First-principles data

At the rev-vdW-DF2 level, Ni(acac)2 adsorbed on Ni/Si-terminated NiSi(111) precovered with 3.9 I per nm² (1.54 nm² cell, acac: acetylacetonate) shows a Ni-C bond length within the adsorbate of 2.08 Å and a Ni-O bond length within the adsorbate of 1.93 Å. At the optB88-vdW//rev-vdW-DF2 level, an adlayer of Cp on Al/Cu-terminated θ-CuAl2(101) (periodic surface cell of 1.41 square nanometres) (remark: not checked against measurements; the surface itself rearranges) shows a mean formation energy per adsorbate (5.0 per nm², against CH4(g) and H2(g)) of 5.76 eV. According to ωB97M-V/SMD//B3LYP-D4, the aqueous hydrolysis by water of the Ti-O bond in the titanium silicate cluster model TiF3-OSi(OH)3 (extra explicit H2O: 3, medium: pure water, reaction: hydrolysis) (remark: this method missed its lab check; no saddle was found, so a constrained structure stands in for it; includes the metal's uptake of water; the metal may hold too few waters; forms with a further bridge, which can be much lower, were left out) has a Gibbs energy of the transition state relative to the separated reactants (Ti-O breaks, 25 °C) of -7.9 kJ/mol. According to r²SCAN+rVV10, a single In adatom on α-cristobalite SiO2(101) with 2.4 OSiMe3 and 2.4 OH per nm² (unreacted with the surface) (remark: this method missed its lab check; an atom lies within the surface) has a binding energy against the free atom (positive if bound) of 0.67 eV. At the r²SCAN+rVV10//rev-vdW-DF2 level, *CH3CH(CH3)OH → *CH3C(CH3)OH + *H on Mo(110) predosed with chlorine to 8.0 atoms nm⁻² (periodic surface cell of 1.12 square nanometres) (remark: the same calculation in rev-vdW-DF2 missed its lab check on clean surfaces' barriers; the layer rearranges into a higher form than its reference, and a lower one may exist; the barrier may be too low, as DFT didn't follow the whole path) shows an activation barrier from the adsorbed reactant of 1.48 eV and an energy of the transition state relative to the gas-phase reactant of 0.99 eV. According to r²SCAN-D4/SMD//B3LYP-D4 with 12 explicit outer waters, the aqueous equilibrium [Ge(OH)4] + C4H6O5 ⇌ [Ge(C4H5O5)(OH)3] + H2O (ligand, in any protonation state: L-malate) (remark: not checked against measurements, and ωB97M-V/SMD's mean absolute error on binding constants is 2.5 log units) has a log10 of the equilibrium constant at 25 °C of 0.3. At the r²SCAN+rVV10 on rev-vdW-DF2 geometries level, an ordered monolayer of the sulfonic acid C4H10O3S (R-SO3H → RSO3* + ½ H2, R = butyl) on pristine Al(111) (surface density 3.63 molecules per nm², 1 in each cell) (remark: not checked against measurements; a thicker slab binds a little more weakly) shows a reaction energy per molecule (from the uncoated surface and the gas, negative if favourable) of -2.43 eV. At the LAK on r²SCAN geometries level, a Ga atom (bonded to 4 O; 2.78 Å from the defect) at interstitial H (charge -1; as H on metal; nearest metals Ga at 1.6 Å, In at 2.1 Å, Ga at 2.8 Å, Ga at 2.8 Å and Ga at 2.8 Å) in a-InGaO (In:Ga = 1:2) (remark: such values missed their lab check; a learned potential made the glass; usually not the lowest form at this charge) shows a quadrupole coupling C_Q of ⁷¹Ga of -9.8 MHz.